At the r2SCAN+rVV10 level, La3AlSn3 [C2/m] shows a bulk modulus B0 of 62 GPa.
At the r²SCAN level, Pd5SbSe [P4/mmm] shows a net magnetic moment μ of 0.00 μ_B/atom.
At the r²SCAN level, CrNb4S8 [P63/mmc] shows an average volume per atom of 18.0 Å3/atom.
At the RPBE level, the (10-12) surface of Pr3P2Se [P-3m1] shows a RPBE adsorption energy of N of 0.45 eV.